First-principles data

| formula | case | theory | result |
|---|---|---|---|
| Mg/Ta co-substituted wurtzite AlN with cation-site fractions of 25% Mg and 12.5% Ta | (0001) film at -2% biaxial strain, one quasi-random Al30Mg12Ta6N48 cell | r²SCAN+rVV10 | mean in-plane Born effective charge of N (plane normal to c) -2.57 e; mean Z*∥(N), parallel to c -2.74 e |
| Mg/Hf co-substituted wurtzite GaN with cation-site fractions of 8.33% Mg and 8.33% Hf | (0001) film at 0% biaxial strain, one quasi-random Ga40Mg4Hf4N48 cell | r²SCAN+rVV10 | mean in-plane Born effective charge of N (plane normal to c) -2.66 e; mean Z*∥(N), parallel to c -2.83 e |
| zirconium-doped wurtzite Al0.75Sc0.25N (6.25% of the cation sites) with 2.08% compensating cation vacancies | (0001) film at +1% biaxial strain, one quasi-random Al32Sc12Zr3N48 cell | r²SCAN+rVV10 | mean in-plane Born effective charge of N (plane normal to c) -2.76 e; mean Z*∥(N), parallel to c -3.00 e |
| Mg/Zr co-substituted wurtzite AlN with cation-site fractions of 8.33% Mg and 8.33% Zr | (0001) film at 0% biaxial strain, one quasi-random Al40Mg4Zr4N48 cell | r²SCAN+rVV10 | mean in-plane Born effective charge of N (plane normal to c) -2.61 e; mean Z*∥(N), parallel to c -2.80 e |
| wurtzite GaN with Mg on 16.7% of the cation sites and Zr on 16.7% of the cation sites | (0001) film at 0% biaxial strain, one quasi-random Ga32Mg8Zr8N48 cell | r²SCAN+rVV10 | mean in-plane Born effective charge of N (plane normal to c) -2.76 e; mean Z*∥(N), parallel to c -2.92 e |
| wurtzite Al0.67Sc0.33N with Y on 16.7% of the cation sites | (0001) film at +1% biaxial strain, one quasi-random Al24Sc16Y8N48 cell | r²SCAN+rVV10 | mean in-plane Born effective charge of N (plane normal to c) -2.89 e; mean Z*∥(N), parallel to c -3.07 e |
| wurtzite AlN with Ca on 8.33% of the cation sites and Si on 8.33% of the cation sites | (0001) film at -1% biaxial strain, one quasi-random Al40Ca4Si4N48 cell | r²SCAN+rVV10 | mean in-plane Born effective charge of N (plane normal to c) -2.56 e; mean Z*∥(N), parallel to c -2.70 e |
| Mg/W co-substituted wurtzite AlN with cation-site fractions of 12.5% Mg and 4.17% W | stress-free, one quasi-random Al40Mg6W2N48 cell | r²SCAN+rVV10 | mean in-plane Born effective charge of N (plane normal to c) -2.52 e; mean Z*∥(N), parallel to c -2.72 e |
| Ca/Ta co-substituted wurtzite GaN with cation-site fractions of 25% Ca and 12.5% Ta | stress-free, one quasi-random Ga30Ca12Ta6N48 cell | r²SCAN+rVV10 | mean in-plane Born effective charge of N (plane normal to c) -2.75 e; mean Z*∥(N), parallel to c -2.77 e |
| wurtzite Al0.67Sc0.33N co-doped with Ti on 2.08% of cation sites and C on 2.08% of anion sites | stress-free, one quasi-random Al31Sc16TiCN47 cell | r²SCAN+rVV10 | mean in-plane Born effective charge of N (plane normal to c) -2.78 e; mean Z*∥(N), parallel to c -2.94 e; mean in-plane Born effective charge of C (plane normal to c) -3.05 e; mean Z*∥(C), parallel to c -2.96 e |
| wurtzite-structure Al0.75Sc0.25N with 8.33% of its cation sites occupied by B | (0001) film at 0% biaxial strain, one quasi-random Al32Sc12B4N48 cell | r²SCAN+rVV10 | mean in-plane Born effective charge of N (plane normal to c) -2.69 e; mean Z*∥(N), parallel to c -2.87 e |
| Zn/Zr co-substituted wurtzite AlN with cation-site fractions of 4.17% Zn and 4.17% Zr | stress-free, one quasi-random Al44Zn2Zr2N48 cell | r²SCAN+rVV10 | mean in-plane Born effective charge of N (plane normal to c) -2.57 e; mean Z*∥(N), parallel to c -2.74 e |